Computed values

| Formula | Case | Method | Remark | ETS − EIS, with the adsorbed state as initial state (IS) [eV] | Energy of the transition state with respect to the separated reactants [eV] |
|---|---|---|---|---|---|
| methyl-functionalized amorphous SiO2 (model of SiOCH) with 2.8 Si-CH3/nm² and 1.4 OH/nm² | reaction OH* + EtOH → OEt* + H2O (EtOH = ethanol), 1.45 nm² surface unit cell | ωB97M-V//r2SCAN+rVV10 | r2SCAN+rVV10 missed its lab check on barriers; one patch of a glass that a learned potential made; the slab may have a lower form | 1.32 | 0.55 |